With harmonic transition-state theory on r2SCAN+rVV10//rev-vdW-DF2, we obtain for CH3CH2C(O)CCHC* + O* -> CH3CHC(O)CCHC* + OH* on Mo (110) (remark: the same calculation in rev-vdW-DF2 missed its lab check on barriers) a common logarithm of the rate constant of the forward reaction in s⁻¹ per site, at 200 °C and unit coverages of -1.5, a common logarithm of the rate constant of the forward reaction in s⁻¹ per site, at 300 °C and unit coverages of 1.0, a common logarithm of the rate constant of the forward reaction in s⁻¹ per site, at 400 °C and unit coverages of 2.7 and a log10 of the backward rate constant in site⁻¹ s⁻¹ at 300 °C and unit coverages of 9.4.
Calculations on Ru(10-11): cyclo[C(CH2CH)CH(O)CHCHCHCH]* → cyclo[C(CHCH)CH(O)CHCHCHCH]* + H* with harmonic transition-state theory on RPBE//rev-vdW-DF2 yield a log10 k_f(200 °C) in s⁻¹ of 11.0, a log10 k_f(300 °C) in s⁻¹ of 11.4, a log10 k_f(400 °C) in s⁻¹ of 11.6 and a log10 of the backward rate constant in site⁻¹ s⁻¹ at 300 °C and unit coverages of 6.2.
With harmonic transition-state theory on optB88-vdW//rev-vdW-DF2, we obtain for the reaction HCOOH* → HCOO* + H* on Rh(211) (remark: the same calculation in rev-vdW-DF2 missed its lab check on barriers) a log10 k_f(200 °C) in s⁻¹ of 10.4, a log10 k_f(300 °C) in s⁻¹ of 10.8, a log10 k_f(400 °C) in s⁻¹ of 11.1, a log10 of the backward rate constant in site⁻¹ s⁻¹ at 300 °C and unit coverages of 3.1 and a log10 of the reactive sticking coefficient at 300 °C of 0.0.